Calculations on the reaction HexSH → C6H13S* + H* (by S-H scission, opening one of the surface's Si-O bonds; HexSH = hexanethiol) on amorphous SiO2 surface with an OH density of 4.1 nm⁻² (1.45 nm² supercell) with r2SCAN+rVV10 (remark: one patch of a glass that a learned potential made; the saddle covers only part of the step; the slab has a lower form) yield a H–O separation at the saddle point for the bond that forms of 1.20 Å, a S–Si separation at the saddle point for the bond that forms of 2.31 Å, a S–H separation at the saddle point for the bond that breaks of 1.64 Å, an O–Si separation at the saddle point for the bond that breaks of 1.85 Å and a lower bound on the imaginary frequency of the transition state of 953 cm^-1.